Computed values

MACE-MPA-0+D3(BJ) (machine-learned potential) gives wurtz-stannite Ag2CdSiS4 ((010) in-plane biaxial strain of -1.2%) an energy relative to the unstrained structure of 1.051 meV per atom and an average of the two in-plane principal stresses (tension taken as positive) of -0.635 GPa. PET-OMat-S (machine-learned potential) predicts that Sc2ZnAl3 [R-3m] (+1.5% biaxial strain in (0001), no Poisson relaxation) has an energy relative to the unstrained structure of 4.945 meV per atom and an average of the two in-plane principal stresses (tension taken as positive) of 2.863 GPa. HSE06 gives chalcopyrite ZnSiSb2 ((100) in-plane biaxial strain of +0.5%) a theoretical minimum direct band gap of 1.262 eV, an energy relative to the unstrained structure of 0.403 meV per atom and an average of the two in-plane principal stresses (tension taken as positive) of 0.464 GPa. PBEsol gives Ni2Ru3 [R-3m] a minimum optical phonon frequency ω_min at the Γ point (imaginary modes negative) of 81.45 1/cm. WC+SOC gives ε-Au3In ([001] axis strained uniaxially by -3%) a density of states within about 0.2 eV of the Fermi energy of 0.339 states/eV per atom. PBEsol predicts that In3Al2GaSb6 [C2/m] has a V/N of 25.2 A^3/atom. HSE06 predicts that NaLi2F3 [I4/mmm] has a minimum optical phonon frequency ω_min at the Γ point (imaginary modes negative) of -60.90 1/cm. LDA gives Cu2InAlSe4 [I-4] a V/N of 22.0 A^3/atom. r2SCAN gives Ra2ZnSO6 [Fm-3m] a mass density of 8.382 g/cm³, a nearest-neighbor distance averaged over all atoms of 2.010 Å, a unit-cell parameter a of 7.997 Å and an average distance from the S site to its 6 nearest neighbors of 1.736 Å. DD-r²SCANH predicts that CsSnH [Ama2] (shear strain of +2.25% between the [010] and [100] directions) has a theoretical band gap of 1.43 eV. PBEsol gives SrAuCuGe2 [I-4m2] a V/N of 19.5 A^3/atom. PBEsol gives A15 Fe [Pm-3n] ((001) in-plane biaxial strain of +1.2%) a minimum optical phonon frequency ω_min at the Γ point (imaginary modes negative) of 155.7 1/cm. PET-MAD-S 1.6 (machine-learned potential) gives TaRh [P2/m] a formation energy per atom of -0.47 eV/atom. r2SCAN gives SrAu5 [P6/mmm] (at the lattice parameters of SrPt5) (remark: doubtful) a phonon-limited basal-plane resistivity at room temperature of 44.97 micro-ohm cm, a c-axis ρ_e-ph at room temperature of 11.77 micro-ohm cm, an electron-phonon coupling parameter of 0.851 and an electronic mean free path at room temperature of 6.499 nm. r2SCAN predicts that In2AuBi3 [Cm] (remark: without LO-TO splitting) has a highest Γ-point phonon frequency of 126 1/cm. PBEsol+D3(BJ) gives Be2Zn2STe3 [Pmm2] a theoretical band gap of 1.62 eV.